ZrLaGe (I4/mmm) was studied in r2SCAN+rVV10, where its calculated density equals 6.51 g/cc, its ΔE vs. competing phases equals 34 meV/atom, its cohesion energy equals 5.51 eV/atom and its Fermi-level density of states equals 0.61 per eV per atom. Cs₂ZnO₂ (Ibam) was studied in r2SCAN, where its calculated density equals 5.32 g/cc and its cohesion energy equals 3.10 eV/atom. Within r2SCAN, TbNiAl₄ (Cmcm) is found to have a calculated density of 5.28 g/cc, a ΔE vs. competing phases of -7 meV/atom and a Fermi-level density of states of 0.33 per eV per atom. Within r2SCAN, LaO$_{2}$H$_{2}$Cl (P2$_{1}$/m) is found to have a calculated density of 4.30 g/cc, a ΔE vs. competing phases of -43 meV/atom and a cohesion energy of 4.92 eV/atom. ScLuLa$_{2}$O$_{6}$ (C2/m) was studied in r2SCAN, where its calculated density equals 7.03 g/cc, its ΔE vs. competing phases equals 30 meV/atom and its cohesion energy equals 7.10 eV/atom. Within r2SCAN, LaSBr (P2$_{1}$/c) is found to have a calculated density of 4.61 g/cc, a ΔE vs. competing phases of -15 meV/atom and a cohesion energy of 5.19 eV/atom. As measured, LaSBr (CeSI type, orthorhombic, Pbca) has a density of 4.72 g/cm³ (X-ray density). Within r2SCAN+rVV10, ScZrSb (I4/mmm) is found to have a calculated density of 6.26 g/cc, a cohesion energy of 5.18 eV/atom and a Fermi-level density of states of 1.05 per eV per atom. Within r2SCAN+D4, HfCu$_{2}$Br$_{6}$ (R$\bar{3}$) is found to have a calculated density of 5.34 g/cc and a ΔE vs. competing phases of 40 meV/atom.